Calculated properties

- C7H5ClN2O2 (#2): r²SCAN+rVV10 minimum H–N interatomic distance 1.02 Å, minimum C–H interatomic distance 1.09 Å, minimum C–N interatomic distance 1.16 Å, minimum C–O interatomic distance 1.23 Å, minimum C–C interatomic distance 1.39 Å, minimum C–Cl interatomic distance 1.70 Å
- La3Ga4Si4 (#12): DFT (r2SCAN) occupation n_4p per Ga atom 2.2, occupied Ga 4p band center relative to the Fermi level -3.95 eV, occupation n_3p per Si atom 2.7, occupied Si 3p band center relative to the Fermi level -3.61 eV